Calculated properties

Ca1 Ir1 O4 [P2_1] by r2SCAN -> magnetization M 0.00 μ_B/atom
Ag1 Cr1 Cu1 F6 [C2/c] by r2SCAN+U (remark: without LO-TO splitting) -> maximum zone-center phonon frequency (no LO-TO splitting) 579 cm⁻¹
ErBi2O4I [P4/mmm], at 300 K by r2SCAN -> median heat-carrier speed in the least thermally conductive direction 1.6 km s⁻¹, median relaxation time of heat-carrying phonons along the lowest-κ direction 42 ps
Cr3 In1 S8 Zn2 [R-3m] by r2SCAN and HSE06 -> highest longitudinal-optic (LO) polar mode frequency 387 cm⁻¹
Ag2 Se2 Sr1 [P-3m1] by r2SCAN+rVV10 -> 1D u_rms(Ag) at 0 K 0.052 Å, 1D u_rms(Sr) at 0 K 0.044 Å, 1D u_rms(Se) at 0 K 0.044 Å
mercury pyroantimonate pyrochlore, at T = 300 K by r2SCAN -> cutoff frequency for 50% of the phonon heat transport in 100 nm grains 98 cm⁻¹, cutoff frequency for 90% of the phonon heat transport in 100 nm grains 306 cm⁻¹
Ag1 Ba3 Bi1 O6 [R-3c] by r2SCAN -> 1D u_rms(Ag) at 0 K 0.054 Å, 1D u_rms(Ba) at 0 K 0.037 Å, 1D u_rms(Bi) at 0 K 0.028 Å, 1D u_rms(O) at 0 K 0.065 Å
F1 Rh1 Se1 [P3m1], at T = 300 K by r2SCAN+rVV10 -> κ_lat 19 W/(m K), κ_lat without phonon-isotope scattering 19 W/(m K), lattice thermal conductivity κL for 100 nm grains 12 W/(m K), thermal diffusivity due to phonons 8.0 mm²/s, CV/V 2.34 MJ/(m³ K), heat-capacity-weighted anharmonic phonon linewidth as a percentage of frequency 1.1
Br9 Mo2 Rb3 [P6_3/mmc] by r2SCAN+U+rVV10 and HSE06 -> static εr 6.7
Co3(BO3)2 [Pnnm], at 600 K by r2SCAN+U -> cutoff frequency for 50% of the phonon heat transport in 100 nm grains 93 cm⁻¹, cutoff frequency for 90% of the phonon heat transport in 100 nm grains 303 cm⁻¹
Ag2GaAlO4 [I-4], at 300 K by r2SCAN -> cutoff frequency for 50% of the phonon heat transport in 100 nm grains 63 cm⁻¹, cutoff frequency for 90% of the phonon heat transport in 100 nm grains 272 cm⁻¹
Ba1 O5 Zr2 [C2/m], p-type conduction by r2SCAN + spin-orbit coupling -> thermoelectric power at 600 K and a carrier density of 1e+18 cm⁻³ 725 uV/K, thermoelectric power at 600 K and a carrier density of 1e+19 cm⁻³ 527 uV/K, thermoelectric power at 600 K and a carrier density of 1e+20 cm⁻³ 329 uV/K, thermoelectric power at 600 K and a carrier density of 1e+21 cm⁻³ 144 uV/K
As1 F7 Sr1 [P-1], p-type conduction by HSE06 + spin-orbit coupling -> thermoelectric power at 600 K and a carrier density of 1e+18 cm⁻³ 736 uV/K, thermoelectric power at 600 K and a carrier density of 1e+19 cm⁻³ 537 uV/K, thermoelectric power at 600 K and a carrier density of 1e+20 cm⁻³ 338 uV/K, thermoelectric power at 600 K and a carrier density of 1e+21 cm⁻³ 136 uV/K
Ga1 Ni2 Sb1 Zr2 [I-42d] by HSE06 + spin-orbit coupling -> Seebeck coefficient S of the undoped material at 600 K -281 uV/K, Seebeck coefficient S of the undoped material at 900 K -231 uV/K
K1 Sb1 Zn1 [P-6m2] by r2SCAN and r2SCAN+rVV10 (remark: signs depend on the cell's orientation) -> purely electronic Pockels coefficient r22 -4.73 pm/V
As2 Ni1 O6 [P-31m] by r2SCAN+U and HSE06 -> wavenumber ν̃ of the most intense IR line 556 cm⁻¹, intensity of the strongest IR band 2814 km/mol, summed IR intensity ΣI_IR 5996 km/mol, highest longitudinal-optic (LO) polar mode frequency 781 cm⁻¹